Calculated properties

wurtzite GaN (P63mc), Mn on Ga's site next to Zn on Ga's site, charge -1, spin 2, about Cs symmetry, nucleus: Mn with 4 N at 1.89 to 2.01 Å, part of the defect and with the most spin
functional: r²SCAN on HSE06 geometries
remark: not checked against measurements; the sign means little, as η is near 1
quadrupole coupling eQVzz/h of ⁵⁵Mn: 38.4 MHz